First-principles data

We ran PBEsol on tetragonal Pt$_2$CuAl (I4/mmm) and found that its cell volume per atom is 13.6 Å³ per atom.
When In incorporated on the Cd sublattice ($\mathrm{In_{Cd}}$) in tetragonal Cu$_2$CdO$_4$ (I4$_1$/a) (1 in 4) is calculated with WC (remark: doubtful: it includes the strain energy of another functional's geometry), the energy of substitution is -1.70 eV.
When hexagonal Mg$_2$Cu$_3$Zn (P6$_3$/mmc) is calculated with PBEsol, the density of states N(E) averaged over approximately E$_F$ ± 0.4 eV is 0.344 states/eV per atom.
We ran HSE06 on Zn incorporated on the Au sublattice ($\mathrm{Zn_{Au}}$) in tetragonal MnPd$_9$Au$_2$ (P4/mmm) (1 in 4) and found that its density of states N(E) averaged over approximately E$_F$ ± 0.4 eV is 0.462 states/eV per atom, its DOS spin polarization near E$_F$ is -31.86 % and its max. atomic spin moment m$_s$ is 4.468 μB.